According to ωB97M-V//ωB97X-D3(BJ), NbCl$_5$(py) → NbCl$_5$ + py in the gas phase (py: pyridine) (remark: not checked against measurements) has a bond dissociation energy (BDE) at 0 K of 1.15 eV.
According to CCSD(T)//ωB97X-D3(BJ), the gas-phase dissociation SbMe2(OiPr) → SbMe2 + OiPr (remark: not checked against measurements) has a bond dissociation energy (BDE) at 0 K of 3.15 eV.
According to PBE0-D3(BJ)//ωB97X-D3(BJ), the gas-phase dissociation SeCl(OSiMe3) → Se(OSiMe3) + Cl (remark: not checked against measurements) has a bond dissociation energy (BDE) at 0 K of 2.69 eV.
According to B2GP-PLYP-D3(BJ)//ωB97X-D3(BJ), the gas-phase dissociation NbF5(OMe2) → NbF4(OMe2) + F (remark: not checked against measurements) has a bond dissociation energy (BDE) at 0 K of 5.43 eV.
At the r²SCAN-D4//ωB97X-D3(BJ) level, the gas-phase dissociation Ge(dmae)2 → Ge(dmae) + dmae (dmae: 2-dimethylaminoethoxo) (remark: not checked against measurements) shows a bond dissociation energy (BDE) at 0 K of 3.73 eV.